Simulation summary

When single-layer NbOCl2 with the NbOI2-type structure (biaxially strained by -2%, initialized in a polar state and then relaxed) is calculated with DFT-r2SCAN (remark: the same calculation in r2SCAN+rVV10 missed its lab check), the metal off-centring along the M–O chain axis is 0.047 angstrom.